Computed values

Formula & Case & Functional & Remark & 0 K thermochemical threshold energy [eV] \\
\hline
gas-phase dissociative ionization e⁻ + WF5(OEt) → WF5 + OEt⁺ (rearranged) + 2 e⁻ & - & ωB97M-V//ωB97X-D3(BJ) & not checked against measurements & 10.00 \\
gas-phase ion-pair formation e⁻ + Rh(Me-amd)2 → Rh(Me-amd)⁺ + Me-amd⁻ + e⁻ & Me-amd: N,N'-dimethylacetamidinato & B2GP-PLYP-D3(BJ)//ωB97X-D3(BJ) & not checked against measurements & 8.67 \\
reaction SiFClBr2(g) + e⁻ → SiFBr2⁻(g) + Cl(g) & - & B2GP-PLYP-D3(BJ)//ωB97X-D3(BJ) & not checked against measurements & 1.70 \\
gas-phase dissociative ionization e⁻ + Mo(allyl)(CO) → Mo(CO) + allyl⁺ + 2 e⁻ & - & B2GP-PLYP-D3(BJ)//ωB97X-D3(BJ) & not checked against measurements; a ground state's spin is unsure; spin-contaminated & 11.33 \\
F-atom loss on electron ionization of gaseous C2F6 (products: C2F5⁺ + F + 2 e⁻) & parent molecule: hexafluoroethane & B2GP-PLYP-D3(BJ)//ωB97X-D3(BJ) & this method's mean absolute error is over its lab check's limit & 14.52 \\
gas-phase dissociative ionization e⁻ + c-C3F6O → C2F3O (SMILES F[C]1OC1(F)F) + CF3⁺ + 2 e⁻ & parent molecule: hexafluoropropylene oxide & ωB97M-V//ωB97X-D3(BJ) & - & 13.19 \\
reaction RuOBr4(g) + e⁻ → RuBr4⁻(g) + O(g) & - & B2GP-PLYP-D3(BJ)//ωB97X-D3(BJ) & not checked against measurements; a ground state's spin is unsure & 0.35 \\
electron-induced dipolar dissociation of gaseous AlCl2(SH) into Cl⁻ and AlCl(SH)⁺ & - & B2GP-PLYP-D3(BJ)//ωB97X-D3(BJ) & not checked against measurements & 8.85 \\
electron-induced dipolar dissociation of gaseous TaCl3(NH2) into Cl⁻ and TaCl2(NH2)⁺ & - & B2GP-PLYP-D3(BJ)//ωB97X-D3(BJ) & not checked against measurements & 7.83 \\
the gas-phase dissociative ionization e⁻ + BOF2 → BOF + F⁺ + 2 e⁻ & - & PBE0-D3(BJ)//ωB97X-D3(BJ) & not checked against measurements & 20.65 \\
reaction TaCl4Br(g) + e⁻ → TaCl3Br⁻(g) + Cl(g) & - & ωB97M-V//ωB97X-D3(BJ) & not checked against measurements; a ground state's spin is unsure & 1.49 \\
ion-pair production in the gas phase (e + HfCl(NH2)2 → HfCl(NH2)⁺ + NH2⁻ + e) & - & ωB97M-V//ωB97X-D3(BJ) & not checked against measurements & 10.69 \\
gas-phase dissociative ionization e⁻ + SiEt(OMe) → Si(OMe)⁺ + C2H5 + 2 e⁻ & - & r2SCAN-D4//ωB97X-D3(BJ) & not checked against measurements & 9.07 \\
gas-phase dissociative ionization e⁻ + Mg(OH)(OMe) → Mg(OMe) + OH⁺ + 2 e⁻ & - & B2GP-PLYP-D3(BJ)//ωB97X-D3(BJ) & not checked against measurements & 17.53 \\
Cl-atom loss on electron ionization of gaseous CuCl(NH3) (products: Cu(NH3)⁺ + Cl + 2 e⁻) & - & ωB97M-V//ωB97X-D3(BJ) & not checked against measurements & 10.69 \\
the gas-phase dissociative electron attachment e⁻ + GaMe3(NMe3) → GaMe3⁻ + NMe3 & - & B2GP-PLYP-D3(BJ)//ωB97X-D3(BJ) & not checked against measurements & 1.13 \\
the gas-phase dissociative ionization e⁻ + Rh(EtCp)(C2H4) → Rh(C2H4)⁺ + EtCp + 2 e⁻ & - & r2SCAN-D4//ωB97X-D3(BJ) & not checked against measurements & 10.46 \\
Rh(CO)3⁻ + SiH3⁺ ion-pair channel of gas-phase Rh(SiH3)(CO)3 under electron impact & - & PBE0-D3(BJ)//ωB97X-D3(BJ) & not checked against measurements & 8.69 \\
gas-phase ion-pair formation e⁻ + PH2(SiMe3) → PH(SiMe3)⁺ (rearranged) + H⁻ + e⁻ & - & B2GP-PLYP-D3(BJ)//ωB97X-D3(BJ) & not checked against measurements & 10.06 \\
gas-phase dissociative electron attachment e⁻ + AlMe(hfac) → Al(hfac) + CH3⁻ & hfac: hexafluoroacetylacetonato & ωB97M-V//ωB97X-D3(BJ) & not checked against measurements & 2.94 \\
dissociative ionization of gaseous Ca(O2CH)2 by electron impact to give Ca(O2CH), rearranged O2CH⁺ and 2 outgoing electrons & - & PBE0-D3(BJ)//ωB97X-D3(BJ) & not checked against measurements & 13.22 \\
the gas-phase dissociative electron attachment e⁻ + Sb(OEt) → Sb + OEt⁻ & - & r2SCAN-D4//ωB97X-D3(BJ) & not checked against measurements & 0.88 \\
gas-phase ion-pair formation e⁻ + Sn(vinyl)4 → Sn(vinyl)3⁺ + C2H3⁻ + e⁻ & - & B2GP-PLYP-D3(BJ)//ωB97X-D3(BJ) & not checked against measurements & 8.80 \\
reaction C2N2(g) + e⁻ → NCC⁻(g) + N(g) & parent molecule: cyanogen & r2SCAN-D4//ωB97X-D3(BJ) & not checked against measurements & 5.42 \\